DFT results

[r2SCAN-D4/SMD//B3LYP-D4] the aqueous cleavage of the P-F bond of [PH(O)2-F]⁻ by acid hydrolysis with H3O⁺, 3 further explicit waters, etchant at 1 mol/L, associative path (remark: this method missed its lab check; the change with temperature is unreliable; probably too high, as the hydronium must stay beside the bond): log10 of the Eyring rate per bond in s⁻¹ (80 °C, 1 mol/L of etchant) = -0.7, log10 of the Eyring rate per bond in s⁻¹ (160 °C, 1 mol/L of etchant) = 0.1
[ωB97M-V/C-PCM//B3LYP-D4] aqueous cleavage of the Si-H bond of Si(OH)-H on an edge of a ten-atom cage cut from silicon and capped with H, as on a (100) face (a cluster model of silicon) by HF, 3 further explicit waters, etchant at 1 mol/L, associative path (remark: this method missed its lab check; the change with temperature is unreliable): log10 of the Eyring rate per bond in s⁻¹ (80 °C, 1 mol/L of etchant) = 0.7